According to DFT-PBEsol, P at the Σ11 (113)[1-10] symmetric tilt grain boundary in fcc Rh (1.19 solute atoms per nm²) (remark: the same calculation in r2SCAN missed its lab check) has a segregation energy from its most stable site in bulk Rh (negative if bound) (most stable site) of -0.61 eV.